Computed values

transition-state theory on HSE06-D3(BJ)//r²SCAN+rVV10 with a ωB97M-V cluster correction predicts that the etch step (*Ge)2(*GeI)GeI + HI(g) → (*Ge)(*GeI)GeI2 + *GeH (HI breaking the Ge-Ge back bond) on I-Ge(100) surface (2×1, 1 I on each dimer atom) (periodic slab with a lateral area of 1.28 nm²) (remark: r2SCAN+rVV10 missed its lab check on barriers; a higher saddle may lie on the way; a lower path may exist) has a log10 of the forward rate per vacant site (s⁻¹) from the gas at a reactant partial pressure of 1 Torr and 25 °C of -40.6, a log10 of the forward rate per vacant site (s⁻¹) from the gas at a reactant partial pressure of 1 Torr and 250 °C of -21.9, a log10 of the forward rate per vacant site (s⁻¹) from the gas at a reactant partial pressure of 1 Torr and 600 °C of -11.8, a base-10 logarithm of the first-order rate constant in s⁻¹ for reaction of the adsorbed reactant at 25 °C of -35.8, a base-10 logarithm of the first-order rate constant in s⁻¹ for reaction of the adsorbed reactant at 250 °C of -15.4 and a base-10 logarithm of the first-order rate constant in s⁻¹ for reaction of the adsorbed reactant at 600 °C of -4.5.
transition-state theory on HSE06-D3(BJ)//r²SCAN+rVV10 predicts that the etch step (*O)3Si(NH2) + H2O(g) → (*O)2Si(NH2)(OH) + *OH (H2O breaking the Si-O back bond) on low-cristobalite SiO2(101) with 4.9 NH2 per square nanometre (periodic slab with a lateral area of 1.63 nm²) (remark: r2SCAN+rVV10 missed its lab check on barriers; the surface is metastable, as it has a lower form) has a log10 of the forward rate per vacant site (s⁻¹) from the gas at a reactant partial pressure of 1 Torr and 25 °C of -19.1, a log10 of the forward rate per vacant site (s⁻¹) from the gas at a reactant partial pressure of 1 Torr and 250 °C of -10.1, a log10 of the forward rate per vacant site (s⁻¹) from the gas at a reactant partial pressure of 1 Torr and 600 °C of -5.3, a base-10 logarithm of the first-order rate constant in s⁻¹ for reaction of the adsorbed reactant at 25 °C of -16.2, a base-10 logarithm of the first-order rate constant in s⁻¹ for reaction of the adsorbed reactant at 250 °C of -4.4 and a base-10 logarithm of the first-order rate constant in s⁻¹ for reaction of the adsorbed reactant at 600 °C of 1.9.
transition-state theory on HSE06-D3(BJ)//r²SCAN+rVV10 with a ωB97M-V cluster correction predicts that the reaction N-Zr(C5H5)(NH2)2* + NH3 → N-Zr(NH2)3* + CpH (co-reactant's ligand exchange; following N-H* + ZrCp(NMe2)3 → N-Zr(C5H5)(NMe2)2* + HNMe2 and then N-Zr(C5H5)(NMe2)2* + NH3 → N-Zr(C5H5)(NH2)(NMe2)* + HNMe2 and then N-Zr(C5H5)(NH2)(NMe2)* + NH3 → N-Zr(C5H5)(NH2)2* + HNMe2; the grafted Zr is bonded to one NH of the surface) on β-Si3N4(0001) with 6.0 NH2 and 6.0 NH per nm² (1.50 nm² cell) (remark: r2SCAN+rVV10 missed its lab check on barriers; a higher saddle may lie on the way) has a log10 of the gas-surface reaction rate per available site (s⁻¹) at a reactant partial pressure of 1 Torr and 100 °C of -16.7, a log10 of the gas-surface reaction rate per available site (s⁻¹) at a reactant partial pressure of 1 Torr and 200 °C of -12.5, a log10 of the gas-surface reaction rate per available site (s⁻¹) at a reactant partial pressure of 1 Torr and 300 °C of -9.8, a log10 of the gas-surface reaction rate per available site (s⁻¹) at a reactant partial pressure of 1 Torr and 400 °C of -7.9, a log10 of the first-order rate constant in s⁻¹ for barrier crossing from the adsorbed state at 100 °C of -13.9 and a log10 of the first-order rate constant in s⁻¹ for barrier crossing from the adsorbed state at 200 °C of -7.9.